Simulation summary

The (001) surface of KBrO4 in Pnma (ending in O over O and K, from the bulk band edges) was studied in hybrid DFT (HSE06), where its CBM depth below vacuum equals 3.58 eV.
Within hybrid DFT (HSE06), SrP3 (110) in C2/m, no. 12 (top layer Sr, then P, from the bulk band edges) is found to have a CBM depth below vacuum of 2.87 eV.
Within hybrid DFT (HSE06), ordered RuSe0.5S1.5 (001) in P21, no. 4 (top layer SeS, then 2 Ru, from the bulk band edges) is found to have a CBM depth below vacuum of 4.28 eV.
Within hybrid DFT (HSE06), half-Heusler TiPtGe (111) (top layer Ti, then Pt, from the bulk band edges) is found to have a CBM depth below vacuum of 2.54 eV.